Sc₃CSe₂ (space group C2/m) was studied in DFT (r2SCAN), where its elastic stiffness constant C44 equals 73.8 GPa, its elastic stiffness constant C55 equals 76.2 GPa, its elastic stiffness constant C66 equals 78.9 GPa, its elastic stiffness constant C15 equals -12.2 GPa, its elastic stiffness constant C25 equals 13.8 GPa and its elastic stiffness constant C35 equals 0.8 GPa.
Within DFT (r2SCAN), Sr2Al3Ge (space group R-3m) is found to have a DOS(E_F) of 0.41 per eV per atom.
SrSi(AsO₄)₂ (space group C2/m) was studied in DFT (r2SCAN), where its electron DOS effective mass equals 0.48 m₀, its N_c at 300 K equals 8.3e+18 cm^-3, its energy separation to the next conduction band equals 1.59 eV, its effective mass (holes) equals 2.1 m₀, its valence band DOS mass equals 4.5 m₀ and its N_v at 300 K equals 2.4e+20 cm^-3.
Within DFT (r2SCAN), MgRh₇ (space group Fm3̄m) is found to have a real relative permittivity (n² − k²) at 633 nm of -34 and an imaginary permittivity ε″ at 633 nm of 22.
Within DFT (r2SCAN), MgCu₂Al (space group Fm3̄m) is found to have an elastic stiffness constant C11 of 142 GPa, an elastic stiffness constant C12 of 88.6 GPa and an elastic stiffness constant C44 of 90.9 GPa.
Within hybrid DFT (HSE06), Au₂B₂Se₃S (space group C2) is found to have a calculated minimum direct band gap of 1.83 eV, a calculated band gap with SOC of 1.76 eV and a calculated direct band gap with SOC of 1.76 eV.
Fe₂Pt₉Au (space group P4/mmm) was studied in DFT (r2SCAN), where its V/N equals 15.1 Å³/atom.
Within DFT (r2SCAN), Y₃Mg₃RhIrCu (space group P6̄) is found to have an unscreened plasma energy of the conduction electrons of 3.30 eV, a smallest principal value of unscreened ħω_p of 2.74 eV, a LSPR quality factor −ε′/ε″ (λ = 633 nm) of 0.24, an opaque-surface solar absorptance α_sol of 36 %, a light transmittance τ_v of a 10 nm layer of 24 % and an average interband contribution to Im(ε) in the 800–2500 nm range of 44.
HfTa₂Co₉ (space group R3̄m) was studied in DFT (r2SCAN), where its unscreened plasma frequency equals 2.73 eV, its square root of the mean-square Fermi velocity equals 1.82 ×10⁵ m/s, its ρ_0λ product equals 14.0 ×10⁻¹⁶ Ω m², its lowest Drude plasma frequency equals 2.54 eV, its ω_p,max equals 2.83 eV and its resistivity scaling figure of merit ρλ for the best axis equals 13.1 ×10⁻¹⁶ Ω m².
Mg2PtGa (space group P63/mmc) was studied in DFT (r2SCAN), where its shear modulus equals 53.3 GPa, its Young modulus equals 135 GPa, its Poisson's ratio ν equals 0.27, its calculated density equals 7.35 g cm⁻³, its bulk modulus −V(∂P/∂V) equals 93.7 GPa and its universal elastic anisotropy (A_U) equals 0.16.
Within r2SCAN with spin–orbit coupling, C₁₄H₂₀O₂ (space group P1̄) is found to have a SOC-induced valence-band spin splitting of 0.00 meV, a valence-band spin-splitting coefficient α of 0.00 eV Å, a spin-splitting energy ΔE (CB) of 0.00 meV and a coefficient α of the linear-in-k spin splitting in the conduction band of 0.00 eV Å.
Within DFT (r2SCAN), Sc2HfRh3Ge3 (space group Amm2) is found to have an occupation n_4s per Ge atom of 1.3, an occupied Ge 4s band centre relative to E_F of -9.55 eV, an occupation n_4p per Ge atom of 3.1 and an occupied Ge 4p band centre relative to E_F of -3.51 eV.
Within r2SCAN+rVV10, Rb₂TiSb₂Se₆ (space group C2/m) is found to have a calculated minimum direct band gap of 0.67 eV and a calculated band gap with SOC of 0.62 eV.
Cs3Ge2Cl7 (space group I4/mmm) was studied in r2SCAN+rVV10, where its energy above the ground-state hull equals 18 meV atom⁻¹, its cohesive energy of the solid equals 3.34 eV/atom and its calculated density equals 3.51 g cm⁻³.
BaCo₄Ge₆ (space group I4̄2m) was studied in DFT (r2SCAN) (remark: metallic, and in good metals electrons carry most of the heat), where its B/G equals 2.25, its longitudinal sound velocity v_L equals 5.01 km/s, its transverse sound velocity equals 2.65 km/s, its v_m equals 2.96 km/s, its Θ_D equals 349 K and its κ_min equals 0.90 W m⁻¹ K⁻¹.
Within DFT (r2SCAN), rocksalt AgBr is found to have a B/G of 4.49, a longitudinal sound velocity v_L of 3.02 km/s, a transverse sound velocity of 1.25 km/s, a v_m of 1.42 km/s, a Θ_D of 146 K and a κ_min of 0.37 W m⁻¹ K⁻¹. When it is measured, the longitudinal speed of sound is 2.9 km/s and the Debye temperature is 145 K (single crystal).